DFT results

- ordered ScSe0.2S0.8 (R-3m, No. 166), Cl_Se, 1 in every 4 substituted: PET-MAD-S 1.6 (machine-learned potential) substitutional energy 0.68 eV